DFT results

compound	system	method	remark	change in outward dipole moment per cell from the initial surface to the transition state [e Å]	Hirshfeld charge at the saddle point on the I atom taking part in the reaction [e]	Hirshfeld charge at the saddle point on the H atom taking part in the reaction [e]	μ_⊥(products adsorbed) − μ_⊥(initial surface) per cell, positive toward the vacuum [e Å]
Si(100)(2×1) with two I atoms per dimer (one on each Si)	etch step (*Si)2(*SiI)SiI + HI(g) → (*Si)(*SiI)SiI2 + *SiH (HI breaking the Si-Si back bond), simulation cell of 1.18 nm²	r²SCAN+rVV10	includes the strain of a crowded layer	-0.08	-0.12	-0.04	0.01